Simulation summary

Calculations on zinc blende ZnSe (space group F-43m, #216) (relaxed from R3m) with rSCAN (remark: doubtful: it includes the strain energy of another functional's geometry) yield a ΔH_f of -0.85 eV atom⁻¹. As measured, it has a formation enthalpy of -163 kJ/mol (298 K).